DFT results

DFT-LDA predicts that the (010) face of Hf$_3$ZrN$_4$ (hafnium zirconium nitride) (#12) (6.4 Å film) has a density of states within about 0.2 eV of the Fermi energy of 0.481 states/eV per atom. SevenNet-l3i5 (machine-learned potential) gives AgReO$_4$ (silver rhenium oxide) (#88) an E$_f$ of -1.25 eV per atom. In the lab, it shows a formation enthalpy of -176 kcal/mol (298 K).